Relaxed structures from a DFT study of CN adsorbed on Al/Cu-terminated η2-CuAl(001) (axes b < c < a)

They can include metastable forms and reference structures, such as a clean host or a free molecule. Learned potentials proposed many of the starting structures, and made any amorphous part.

A slab (Al60CCu55N), relaxed in rev-vdW-DF2 with the first 80 atoms held:
117
Lattice="11.861 0 0 -5.7262 10.3872 0 0 0 27.5" pbc="T T F"
Al 3.222 1.439 6
Cu 5.719 1.651 6.026
Al -0.295 3.516 6
Cu 2.202 3.728 6.026
Al 8.048 5.594 6
Cu -1.315 5.806 6.026
Al 4.531 7.671 6
Cu 7.028 7.883 6.026
Al 1.013 9.749 6
Cu 3.511 9.961 6.026
Al 8.217 1.863 6.053
Al 4.699 3.94 6.053
Al 1.182 6.018 6.053
Al -2.335 8.095 6.053
Al 6.008 10.173 6.053
Cu 1.074 1.818 7.314
Cu 9.417 3.895 7.314
Cu 5.9 5.973 7.314
Cu 2.382 8.05 7.314
Cu -1.135 10.128 7.314
Cu 10.333 1.429 7.399
Cu 6.815 3.507 7.399
Cu 3.298 5.584 7.399
Cu -0.219 7.662 7.399
Cu -3.737 9.739 7.399
Al 5.745 1.694 8.638
Al 2.228 3.772 8.638
Al -1.29 5.849 8.638
Al 7.054 7.926 8.638
Al 3.536 10.004 8.638
Al 2.954 0.985 8.86
Al -0.563 3.063 8.86
Al 7.78 5.14 8.86
Al 4.263 7.217 8.86
Al 0.745 9.295 8.86
Al 0.163 0.276 9.083
Al 8.507 2.353 9.083
Al 4.989 4.431 9.083
Al 1.472 6.508 9.083
Al -2.046 8.586 9.083
Cu 7.436 0.541 10.321
Cu 3.919 2.618 10.321
Cu 0.401 4.696 10.321
Cu -3.116 6.773 10.321
Cu 5.227 8.851 10.321
Cu 4.834 0.152 10.406
Cu 1.317 2.229 10.406
Cu -2.201 4.307 10.406
Cu 6.143 6.384 10.406
Cu 2.625 8.462 10.406
Al 9.552 0.107 11.668
Cu 0.189 0.319 11.694
Al 2.686 0.531 11.72
Al 6.035 2.185 11.668
Cu 8.532 2.397 11.694
Al -0.832 2.608 11.72
Al 2.517 4.262 11.668
Cu 5.015 4.474 11.694
Al 7.512 4.686 11.72
Al -1 6.34 11.668
Cu 1.497 6.551 11.694
Al 3.995 6.763 11.72
Al -4.518 8.417 11.668
Cu -2.02 8.629 11.694
Al 0.477 8.841 11.72
Cu 7.404 0.486 12.982
Cu 3.886 2.564 12.982
Cu 0.369 4.641 12.982
Cu -3.148 6.718 12.982
Cu 5.195 8.796 12.982
Cu 4.802 0.097 13.067
Cu 1.284 2.175 13.067
Cu -2.233 4.252 13.067
Cu 6.111 6.33 13.067
Cu 2.593 8.407 13.067
Al 0.214 0.362 14.305
Al 8.557 2.44 14.305
Al 5.04 4.517 14.305
Al 1.523 6.595 14.305
Al -1.995 8.672 14.305
Al 2.264 3.852 14.523
Al -1.249 5.919 14.531
Al 7.086 7.986 14.537
Al 3.569 10.083 14.524
Al 5.787 1.717 14.578
Al 2.943 1.028 14.719
Al 7.82 5.192 14.724
Al -0.537 3.111 14.753
Al 4.285 7.263 14.76
Al 0.799 9.332 14.759
Cu 6.722 3.409 15.996
Cu 10.245 1.288 16.068
Cu 4.177 3 16.062
Cu 3.259 5.413 16.114
Cu -0.3 7.532 16.078
Cu -3.819 9.592 16.067
Cu 7.66 1.017 16.246
Cu 0.671 5.133 16.176
Cu -2.854 7.224 16.179
Cu 5.48 9.271 16.176
Al 0.586 0.988 17.109
Al 8.911 3.076 17.108
Al 1.9 7.217 17.115
Al -1.611 9.331 17.139
Cu 3.046 1.133 17.208
Cu -0.467 3.217 17.25
Cu 7.878 5.295 17.211
Al 2.03 3.374 17.285
Al -1.517 5.463 17.297
Cu 4.355 7.343 17.275
Al 6.796 7.481 17.289
Cu 0.835 9.468 17.27
Al 3.303 9.613 17.292
Al 5.374 5.041 17.436
Al 5.527 1.369 17.574
C 5.442 3.619 18.919
N 5.586 2.488 19.239

A slab (Al60CCu55N), relaxed in rev-vdW-DF2 with the first 80 atoms held:
117
Lattice="11.861 0 0 -5.7262 10.3872 0 0 0 27.5" pbc="T T F"
Al 3.222 1.439 6
Cu 5.719 1.651 6.026
Al -0.295 3.516 6
Cu 2.202 3.728 6.026
Al 8.048 5.594 6
Cu -1.315 5.806 6.026
Al 4.531 7.671 6
Cu 7.028 7.883 6.026
Al 1.013 9.749 6
Cu 3.511 9.961 6.026
Al 8.217 1.863 6.053
Al 4.699 3.94 6.053
Al 1.182 6.018 6.053
Al -2.335 8.095 6.053
Al 6.008 10.173 6.053
Cu 1.074 1.818 7.314
Cu 9.417 3.895 7.314
Cu 5.9 5.973 7.314
Cu 2.382 8.05 7.314
Cu -1.135 10.128 7.314
Cu 10.333 1.429 7.399
Cu 6.815 3.507 7.399
Cu 3.298 5.584 7.399
Cu -0.219 7.662 7.399
Cu -3.737 9.739 7.399
Al 5.745 1.694 8.638
Al 2.228 3.772 8.638
Al -1.29 5.849 8.638
Al 7.054 7.926 8.638
Al 3.536 10.004 8.638
Al 2.954 0.985 8.86
Al -0.563 3.063 8.86
Al 7.78 5.14 8.86
Al 4.263 7.217 8.86
Al 0.745 9.295 8.86
Al 0.163 0.276 9.083
Al 8.507 2.353 9.083
Al 4.989 4.431 9.083
Al 1.472 6.508 9.083
Al -2.046 8.586 9.083
Cu 7.436 0.541 10.321
Cu 3.919 2.618 10.321
Cu 0.401 4.696 10.321
Cu -3.116 6.773 10.321
Cu 5.227 8.851 10.321
Cu 4.834 0.152 10.406
Cu 1.317 2.229 10.406
Cu -2.201 4.307 10.406
Cu 6.143 6.384 10.406
Cu 2.625 8.462 10.406
Al 9.552 0.107 11.668
Cu 0.189 0.319 11.694
Al 2.686 0.531 11.72
Al 6.035 2.185 11.668
Cu 8.532 2.397 11.694
Al -0.832 2.608 11.72
Al 2.517 4.262 11.668
Cu 5.015 4.474 11.694
Al 7.512 4.686 11.72
Al -1 6.34 11.668
Cu 1.497 6.551 11.694
Al 3.995 6.763 11.72
Al -4.518 8.417 11.668
Cu -2.02 8.629 11.694
Al 0.477 8.841 11.72
Cu 7.404 0.486 12.982
Cu 3.886 2.564 12.982
Cu 0.369 4.641 12.982
Cu -3.148 6.718 12.982
Cu 5.195 8.796 12.982
Cu 4.802 0.097 13.067
Cu 1.284 2.175 13.067
Cu -2.233 4.252 13.067
Cu 6.111 6.33 13.067
Cu 2.593 8.407 13.067
Al 0.214 0.362 14.305
Al 8.557 2.44 14.305
Al 5.04 4.517 14.305
Al 1.523 6.595 14.305
Al -1.995 8.672 14.305
Al 5.787 1.764 14.538
Al 2.271 3.838 14.526
Al -1.245 5.89 14.549
Al 7.091 8.029 14.486
Al 3.564 10.073 14.523
Al -0.511 3.087 14.727
Al 2.988 1.031 14.758
Al 7.792 5.219 14.834
Al 4.309 7.27 14.759
Al 0.769 9.343 14.762
Cu 10.25 1.285 16.052
Cu 6.728 3.38 16.097
Cu 3.215 5.454 16.06
Cu -2.867 7.165 16.096
Cu -0.318 7.515 16.092
Cu -3.824 9.594 16.082
Cu 7.69 0.991 16.188
Cu 4.165 3.052 16.173
Cu 0.68 5.144 16.184
Cu 5.465 9.297 16.153
Al 8.976 3.129 17.049
Al 0.578 1.003 17.116
Al 1.892 7.23 17.13
Al -1.642 9.283 17.14
Cu -0.471 3.235 17.216
Al 5.372 5.137 17.152
Al 6.808 7.565 17.233
Cu 3.039 1.137 17.266
Al 5.506 1.306 17.309
Al 1.993 3.386 17.312
Cu 4.347 7.383 17.265
Cu 0.828 9.456 17.263
Al 3.3 9.627 17.304
Cu 7.816 5.304 17.436
Al -1.376 5.542 17.475
C -2.995 5.671 19.033
N -1.892 5.954 19.392

A slab (Al60CCu55N), relaxed in rev-vdW-DF2 with the first 80 atoms held:
117
Lattice="11.861 0 0 -5.7262 10.3872 0 0 0 27.5" pbc="T T F"
Al 3.222 1.439 6
Cu 5.719 1.651 6.026
Al -0.295 3.516 6
Cu 2.202 3.728 6.026
Al 8.048 5.594 6
Cu -1.315 5.806 6.026
Al 4.531 7.671 6
Cu 7.028 7.883 6.026
Al 1.013 9.749 6
Cu 3.511 9.961 6.026
Al 8.217 1.863 6.053
Al 4.699 3.94 6.053
Al 1.182 6.018 6.053
Al -2.335 8.095 6.053
Al 6.008 10.173 6.053
Cu 1.074 1.818 7.314
Cu 9.417 3.895 7.314
Cu 5.9 5.973 7.314
Cu 2.382 8.05 7.314
Cu -1.135 10.128 7.314
Cu 10.333 1.429 7.399
Cu 6.815 3.507 7.399
Cu 3.298 5.584 7.399
Cu -0.219 7.662 7.399
Cu -3.737 9.739 7.399
Al 5.745 1.694 8.638
Al 2.228 3.772 8.638
Al -1.29 5.849 8.638
Al 7.054 7.926 8.638
Al 3.536 10.004 8.638
Al 2.954 0.985 8.86
Al -0.563 3.063 8.86
Al 7.78 5.14 8.86
Al 4.263 7.217 8.86
Al 0.745 9.295 8.86
Al 0.163 0.276 9.083
Al 8.507 2.353 9.083
Al 4.989 4.431 9.083
Al 1.472 6.508 9.083
Al -2.046 8.586 9.083
Cu 7.436 0.541 10.321
Cu 3.919 2.618 10.321
Cu 0.401 4.696 10.321
Cu -3.116 6.773 10.321
Cu 5.227 8.851 10.321
Cu 4.834 0.152 10.406
Cu 1.317 2.229 10.406
Cu -2.201 4.307 10.406
Cu 6.143 6.384 10.406
Cu 2.625 8.462 10.406
Al 9.552 0.107 11.668
Cu 0.189 0.319 11.694
Al 2.686 0.531 11.72
Al 6.035 2.185 11.668
Cu 8.532 2.397 11.694
Al -0.832 2.608 11.72
Al 2.517 4.262 11.668
Cu 5.015 4.474 11.694
Al 7.512 4.686 11.72
Al -1 6.34 11.668
Cu 1.497 6.551 11.694
Al 3.995 6.763 11.72
Al -4.518 8.417 11.668
Cu -2.02 8.629 11.694
Al 0.477 8.841 11.72
Cu 7.404 0.486 12.982
Cu 3.886 2.564 12.982
Cu 0.369 4.641 12.982
Cu -3.148 6.718 12.982
Cu 5.195 8.796 12.982
Cu 4.802 0.097 13.067
Cu 1.284 2.175 13.067
Cu -2.233 4.252 13.067
Cu 6.111 6.33 13.067
Cu 2.593 8.407 13.067
Al 0.214 0.362 14.305
Al 8.557 2.44 14.305
Al 5.04 4.517 14.305
Al 1.523 6.595 14.305
Al -1.995 8.672 14.305
Al 5.786 1.763 14.534
Al 2.268 3.841 14.534
Al -1.252 5.919 14.533
Al 3.579 10.071 14.533
Al 7.072 7.958 14.585
Al 2.988 1.042 14.747
Al 7.831 5.16 14.729
Al 4.255 7.272 14.729
Al -0.529 3.112 14.756
Al 0.772 9.348 14.756
Cu -3.81 9.614 16.029
Cu 10.256 1.295 16.072
Cu 6.73 3.376 16.072
Cu 3.225 5.446 16.072
Cu -0.3 7.529 16.072
Cu 7.701 0.981 16.182
Cu 4.186 3.072 16.193
Cu 0.659 5.14 16.182
Cu -2.877 7.225 16.166
Cu 5.508 9.278 16.166
Al 0.583 0.974 17.145
Al 8.93 3.083 17.116
Al 5.445 5.202 17.133
Al 1.907 7.231 17.116
Al -1.637 9.291 17.145
Cu 3.048 1.144 17.248
Cu 7.877 5.314 17.217
Cu 4.368 7.386 17.217
Al 5.517 1.305 17.305
Cu -0.472 3.224 17.26
Al 1.997 3.384 17.305
Al -1.526 5.49 17.316
Cu 0.843 9.453 17.26
Al 3.336 9.624 17.315
Al 6.882 7.636 17.573
C -4.549 8.364 19.348
N -4.265 8.848 20.372

A slab (Al60CCu55N), relaxed in rev-vdW-DF2 with the first 80 atoms held:
117
Lattice="11.861 0 0 -5.7262 10.3872 0 0 0 27.5" pbc="T T F"
Al 3.222 1.439 6
Cu 5.719 1.651 6.026
Al -0.295 3.516 6
Cu 2.202 3.728 6.026
Al 8.048 5.594 6
Cu -1.315 5.806 6.026
Al 4.531 7.671 6
Cu 7.028 7.883 6.026
Al 1.013 9.749 6
Cu 3.511 9.961 6.026
Al 8.217 1.863 6.053
Al 4.699 3.94 6.053
Al 1.182 6.018 6.053
Al -2.335 8.095 6.053
Al 6.008 10.173 6.053
Cu 1.074 1.818 7.314
Cu 9.417 3.895 7.314
Cu 5.9 5.973 7.314
Cu 2.382 8.05 7.314
Cu -1.135 10.128 7.314
Cu 10.333 1.429 7.399
Cu 6.815 3.507 7.399
Cu 3.298 5.584 7.399
Cu -0.219 7.662 7.399
Cu -3.737 9.739 7.399
Al 5.745 1.694 8.638
Al 2.228 3.772 8.638
Al -1.29 5.849 8.638
Al 7.054 7.926 8.638
Al 3.536 10.004 8.638
Al 2.954 0.985 8.86
Al -0.563 3.063 8.86
Al 7.78 5.14 8.86
Al 4.263 7.217 8.86
Al 0.745 9.295 8.86
Al 0.163 0.276 9.083
Al 8.507 2.353 9.083
Al 4.989 4.431 9.083
Al 1.472 6.508 9.083
Al -2.046 8.586 9.083
Cu 7.436 0.541 10.321
Cu 3.919 2.618 10.321
Cu 0.401 4.696 10.321
Cu -3.116 6.773 10.321
Cu 5.227 8.851 10.321
Cu 4.834 0.152 10.406
Cu 1.317 2.229 10.406
Cu -2.201 4.307 10.406
Cu 6.143 6.384 10.406
Cu 2.625 8.462 10.406
Al 9.552 0.107 11.668
Cu 0.189 0.319 11.694
Al 2.686 0.531 11.72
Al 6.035 2.185 11.668
Cu 8.532 2.397 11.694
Al -0.832 2.608 11.72
Al 2.517 4.262 11.668
Cu 5.015 4.474 11.694
Al 7.512 4.686 11.72
Al -1 6.34 11.668
Cu 1.497 6.551 11.694
Al 3.995 6.763 11.72
Al -4.518 8.417 11.668
Cu -2.02 8.629 11.694
Al 0.477 8.841 11.72
Cu 7.404 0.486 12.982
Cu 3.886 2.564 12.982
Cu 0.369 4.641 12.982
Cu -3.148 6.718 12.982
Cu 5.195 8.796 12.982
Cu 4.802 0.097 13.067
Cu 1.284 2.175 13.067
Cu -2.233 4.252 13.067
Cu 6.111 6.33 13.067
Cu 2.593 8.407 13.067
Al 0.214 0.362 14.305
Al 8.557 2.44 14.305
Al 5.04 4.517 14.305
Al 1.523 6.595 14.305
Al -1.995 8.672 14.305
Al 5.783 1.764 14.533
Al -1.247 5.916 14.533
Al 7.095 7.995 14.534
Al 3.577 10.073 14.534
Al 2.246 3.803 14.585
Al 3.005 1.005 14.73
Al -0.571 3.117 14.729
Al 4.297 7.275 14.747
Al 7.807 5.193 14.756
Al 0.779 9.344 14.756
Cu 3.224 5.46 16.029
Cu 10.259 1.291 16.072
Cu 6.735 3.374 16.073
Cu -0.296 7.527 16.073
Cu -3.823 9.608 16.072
Cu 7.693 0.985 16.181
Cu 4.157 3.071 16.167
Cu 0.682 5.123 16.166
Cu -2.851 7.213 16.181
Cu 5.495 9.304 16.193
Al 0.619 1.049 17.132
Al 8.941 3.077 17.116
Al 5.398 5.137 17.145
Al 1.892 7.207 17.145
Al -1.622 9.316 17.116
Cu 3.051 1.16 17.218
Cu -0.458 3.232 17.218
Cu 4.357 7.377 17.248
Al 5.509 1.335 17.315
Cu 7.877 5.298 17.261
Al -1.49 5.469 17.315
Al 6.826 7.538 17.305
Cu 0.837 9.456 17.261
Al 3.306 9.617 17.305
Al 2.056 3.482 17.574
C 2.485 4.218 19.347
N 2.77 4.71 20.367
